{"formula": "ruthenium aluminum silicide (Ru4Al3Si)", "sg": "Im-3m, #229", "xc": "r2SCAN meta-GGA", "density of states N(E) averaged over approximately EF ± 0.4 eV [states/eV per atom]": 0.550}